Formula	Symmetry	Functional	Mean interatomic distance between zinc and its 11 nearest neighbouring atoms [Å]
MnZn4Ga8	Immm	DFT-r2SCAN	2.782